DFT results

* LiScSiO4 (Pnma): r2SCAN shifted to the HSE06 gap real part of the refractive index for E ∥ a at 589 nm 1.78, index of refraction along b at a wavelength of 589 nm 1.76, refractive index n in the crystallographic c direction at λ = 589 nm 1.74
* MgAs2 (I4_122): r2SCAN shifted to the HSE06 gap ordinary index no at 589 nm (E ⊥ c) 3.69, refractive index n in the crystallographic c direction at λ = 589 nm 3.62
* K2Mn(PO4)2 (P-3): r2SCAN+U shifted to the HSE06 gap ordinary index no at 589 nm (E ⊥ c) 1.86, refractive index n in the crystallographic c direction at λ = 589 nm 1.85
* PbHgS2 (R-3m): r2SCAN+rVV10 shifted to the HSE06 gap ordinary index no at 589 nm (E ⊥ c) 2.61, refractive index n in the crystallographic c direction at λ = 589 nm 3.23
* K2AgCl4 (P4/mmm): r2SCAN+rVV10 shifted to the HSE06 gap ordinary index no at 589 nm (E ⊥ c) 1.01, refractive index n in the crystallographic c direction at λ = 589 nm 1.58
* Rb3NiO3 (Cmcm): r2SCAN+U shifted to the HSE06 gap real part of the refractive index for E ∥ a at 589 nm 2.03, index of refraction along b at a wavelength of 589 nm 1.89, refractive index n in the crystallographic c direction at λ = 589 nm 1.63
* ScCl5 (P2/m): r2SCAN+rVV10 shifted to the HSE06 gap index of refraction along b at a wavelength of 589 nm 1.78, index of refraction at 28° to the a-axis for a wavelength of 589 nm 1.78, n(589 nm) at 25° from c 1.90
* CsPuTaO6 (Imma): r2SCAN shifted to the HSE06 gap real part of the refractive index for E ∥ a at 589 nm 2.24, index of refraction along b at a wavelength of 589 nm 2.27, refractive index n in the crystallographic c direction at λ = 589 nm 2.21
* CsK2LiCl4 (Cmcm): r2SCAN+rVV10 shifted to the HSE06 gap real part of the refractive index for E ∥ a at 589 nm 1.59, index of refraction along b at a wavelength of 589 nm 1.59, refractive index n in the crystallographic c direction at λ = 589 nm 1.58
* Rb2NaIrBr6 (P-3m1): r2SCAN+rVV10 shifted to the HSE06 gap ordinary index no at 589 nm (E ⊥ c) 1.92, refractive index n in the crystallographic c direction at λ = 589 nm 1.90
* BiNi2SnO6 (R3): r2SCAN+U shifted to the HSE06 gap ordinary index no at 589 nm (E ⊥ c) 2.83, refractive index n in the crystallographic c direction at λ = 589 nm 2.11
* Dy2(SO3)2(SO4)·2H2O (C2/c): r2SCAN shifted to the HSE06 gap index of refraction at 24° to the a-axis for a wavelength of 589 nm 1.64, index of refraction along b at a wavelength of 589 nm 1.71, n(589 nm) at 12° from c 1.73
* C2H6ONCl (P21/m): r2SCAN+rVV10 shifted to the HSE06 gap index of refraction along b at a wavelength of 589 nm 1.53, index of refraction at 15° to the a-axis for a wavelength of 589 nm 1.62, n(589 nm) at 29° from c 1.75
* LiAcPH (P4/nmm): r2SCAN shifted to the HSE06 gap ordinary index no at 589 nm (E ⊥ c) 3.40, refractive index n in the crystallographic c direction at λ = 589 nm 3.74
* Cs3AcV2S8 (P-3m1): r2SCAN+rVV10 shifted to the HSE06 gap ordinary index no at 589 nm (E ⊥ c) 2.67, refractive index n in the crystallographic c direction at λ = 589 nm 2.64
* CsKPoO3 (P-3m1): r2SCAN shifted to the HSE06 gap ordinary index no at 589 nm (E ⊥ c) 1.89, refractive index n in the crystallographic c direction at λ = 589 nm 1.78